DFT results

crystal; space group; functional; spin splitting at the conduction edge in r2SCAN [meV]; valley splitting of the valence edge in r2SCAN [meV]
monoclinic Ca3YSb3; C2; r²SCAN with spin-orbit coupling; 6; 0.000